Calculated properties

extra O atom at an interstitial site near the amorphous HfO2/amorphous InGaZnO4 interface, 3.2 Å into the amorphous HfO2 from interface 2, bonded to 1 Hf + 1 O at charge +2, bonded to 1 Ga + 2 In + 1 Zn at charge -2 / HSE06 hybrid DFT (remark: one site in one model; the defect moves or rebonds away from this site; not converged with the cell's size; its depth differs with its charge; this method missed its lab check; includes rebonding) / mass-weighted displacement ΔQ between charge states +2 and 0 23.7 amu^½ Å